Computed values

Formula	Functional	Hirshfeld charge q(In) in the first product [e]	Length of the newly formed F–H bond in the second product [Å]	F-H Mayer BO (bond formed, product 2)	Hirshfeld partial charge q(F) in the second product [e]
bimolecular gas-phase abstraction step F + In(CH3)3 → In(CH2)(CH3)2 + HF	ωB97X-D3(BJ)	0.58	0.93	0.97	-0.22